Crystal	Symmetry	System	Method	Remark	Result
Ta2WMo2C5	P3m1	point defect Fe_W, substituted fraction x = 1/4	DFT-PBEsol	-	ΔE_sub 1.45 eV
Li2Fe2CS	P4mm	-	PBE+U	doubtful	electronic density of states near the Fermi level (within about 0.4 eV) 0.299 states/eV per atom
θ-Al2O3	C2/m	(100) surface, 17.4 Å thick	PW91	-	ionization energy 7.01 eV
hcp Ag	P63/mmc	neutral Ag vacancy, 36-atom cell	r2SCAN+rVV10	doubtful: the k-mesh, or the interpolation on it, may be too coarse	electronic density of states near the Fermi level (within about 0.4 eV) 0.281 states/eV per atom
Ge2SbGaTe5	P3m1	point defect Br_Te (next to 6 Ge), 5% Br doping	rev-vdW-DF2	doubtful: the average over energy may be far from the value at the Fermi level itself, and can even change the other way	electronic density of states near the Fermi level (within about 0.4 eV) 0.326 states/eV per atom
MnNiSeTe	P3m1	(11-20) surface, 3.9 Å thick	DFT-PBE	doubtful	work function Φ 4.67 eV
cubic AlP	-	point defect P_Al (q = 0), 54-atom supercell	PBE0@PBE	-	calculated E_LUMO − E_HOMO 0.865 eV
MoSe2	-	vanadium atom occupying a molybdenum lattice site in a sheet, 8.33% V doping	SCAN	-	work function Φ 5.60 eV